Computed values

When cubic TiMo3 (Fm-3m, cubic) is calculated with LDA (VWN)+SOC, the DOS near E_F (about ±0.2 eV) is 0.796 states/eV per atom and the mean magnitude of the group velocity on the Fermi surface is 5.678 10⁵ m/s.
We ran DFT-PBEsol on tetragonal VNb5Sn2 (P-4m2, tetragonal) (biaxial ε_∥ = -0.8%, (100) plane) (remark: doubtful: the cells may differ in a second way, such as a distortion that only some of them made, so their differences needn't come from the stated change) and found that its DOS near E_F (about ±0.2 eV) is 1.364 states/eV per atom, its strain-induced change in total energy is -0.945 meV/atom and its average in-plane stress (tensile positive) is -0.748 GPa.
We ran r2SCAN-L on orthorhombic LiCuN (Pmn21, orthorhombic) and found that its DOS near E_F (about ±0.2 eV) is 0.453 states/eV per atom.
We ran DFT (LDA) on cubic MgSr (Pm-3m, cubic) and found that its DOS near E_F (about ±0.2 eV) is 0.816 states/eV per atom, its mean magnitude of the group velocity on the Fermi surface is 4.642 10⁵ m/s, its modulus of rigidity (Hill average) is 14.18 GPa, its Hill-averaged Young's modulus is 35.35 GPa, its stiffness matrix element C11 is 32.56 GPa and its stiffness matrix element C12 is 18.54 GPa.
We ran DFT-PBEsol on rhombohedral ordered Al0.5In0.5S (R-3m, rhombohedral) and found that its DOS near E_F (about ±0.2 eV) is 0.096 states/eV per atom, its modulus of rigidity (Hill average) is 25.65 GPa, its Hill-averaged Young's modulus is 67.79 GPa, its stiffness matrix element C11 is 118.5 GPa, its stiffness matrix element C12 is 36.93 GPa and its stiffness matrix element C13 is 34.28 GPa.
When La4Ru4AlGa (C2) (-2.4% biaxial strain in the (100) plane) is calculated with DFT-r2SCAN, the DOS near E_F (about ±0.2 eV) is 0.520 states/eV per atom, the strain-induced change in total energy is 7.203 meV/atom and the average in-plane stress (tensile positive) is -1.933 GPa.
We ran rev-vdW-DF2 on monoclinic WSb4 (C2/c, monoclinic) and found that its DOS near E_F (about ±0.2 eV) is 0.406 states/eV per atom.
When Mg2PdAl (P4/mmm) (-1.2% uniaxial strain along [100]) is calculated with DFT-r2SCAN, the DOS near E_F (about ±0.2 eV) is 0.323 states/eV per atom, the mean magnitude of the group velocity on the Fermi surface is 9.486 10⁵ m/s, the strain-induced change in total energy is 0.392 meV/atom and the σ (uniaxial, tension positive) is -0.395 GPa.